Simulation summary

When the (100) surface of ZrO2 [P42/nmc] (9.0 Å film) is calculated with LAK (remark: doubtful: it includes the strain energy of another functional's geometry), the surface energy σ is 1.61 J m-2. When ZrO2 (tetragonal, P42/nmc) is measured, the mean surface energy is 0.9 J/m² (powder, nanostructure, surface enthalpy, nanocrystalline, area from XRD crystallite size, oxide melt solution calorimetry). When lanthanum scandate (LaScO<sub>3</sub>) [R-3c] is calculated with PW91 (remark: doubtful), the CBM effective mass is 1.20 m₀. When BaSrCoNiO<sub>5</sub> [Pmmm] is calculated with TPSS (remark: doubtful: it includes the strain energy of another functional's geometry), the energy relative to the composition-weighted average of Sr<sub>2</sub>CoNiO<sub>5</sub> and Ba<sub>2</sub>CoNiO<sub>5</sub> in their P4/mmm forms is 5.724 meV/atom. We ran PBE+D3(BJ) on the ordered Ga<sub>0.75</sub>Al<sub>0.25</sub>As (010) surface [Cm] (8.2 Å thick layer) (remark: doubtful: it includes the strain energy of another functional's geometry) and found that its surface energy σ is 0.86 J m-2. We ran PBEsol+D3(BJ) on a (11-20)-oriented surface of rubidium hexafluoroarsenate (RbAsF<sub>6</sub>) [R-3] (3.8 Å thick layer) and found that its ionization energy is 9.15 eV. We ran DFT-HSE06 on CsGaS<sub>2</sub>-mC16 [C2/c] and found that its computed band gap is 4.12 eV. When Hg<sub>4</sub>ZnCdTe<sub>6</sub> [C2] is calculated with PBE0@PBE (remark: doubtful: the k-points may have missed a band edge, or a crossing of bands), the computed band gap is 1.39 eV. When Cu substituting for Mg (Cu<sub>Mg</sub>) (site 1 of 2) in ordered MgSn<sub>0.5</sub>Si<sub>0.5</sub>N<sub>2</sub> [I-4] (substitution level 1/8) is calculated with DFT-PBEsol (remark: doubtful: the moment doesn't fit the electron count, so bands are partly filled on this k-mesh), the computed largest energy gap near the Fermi level is 1.001 eV and the computed energy gap between occupied and unoccupied states is 0.000 eV. When Cl substituting for S (Cl<sub>S</sub>) (site 2 of 3) in wurtzite-stannite copper cadmium germanium sulfide [Pmn2<sub>1</sub>] (substitution level 1/16) is calculated with DFT-PBE, the substitutional energy is 0.52 eV. When Sn substituting for In (Sn<sub>In</sub>) (site 2 of 2) in Sc<sub>2</sub>In<sub>2</sub>AlGaN<sub>6</sub> [Pmm2] (substitution level 1/4) is calculated with SevenNet-0 (machine-learned potential), the substitutional energy is 0.89 eV. We ran SevenNet-0+D3(BJ) (machine-learned potential) on Sn substituting for Ga (Sn<sub>Ga</sub>) in In<sub>2</sub>GaSb<sub>3</sub> [Cm] (substitution level 1/5) and found that its substitutional energy is 0.35 eV. We ran DFT (LDA) on the ordered Mg<sub>0.5</sub>Zn<sub>0.5</sub>Se (11-20) surface [R3m] (16.6 Å thick layer) and found that its electron affinity (EA) is 4.29 eV.